Computed values

rev-vdW-DF2//r2SCAN+rVV10 gives the etch step (*Si)3Si• + CH3Cl(g) → (*Si)3SiCl + CH3(g) (the dangling bond taking Cl from CH3Cl) on Si(111) with one F on each top Si atom (1.15 nm² cell) (remark: not checked against measurements) an adsorption energy before reaction (negative if bound) of -0.33 eV, a net reaction energy including product desorption, relative to the separated reactants of -0.33 eV, a reaction energy with products still adsorbed, relative to the separated reactants of -0.43 eV and an E_des of the gaseous product of 0.10 eV.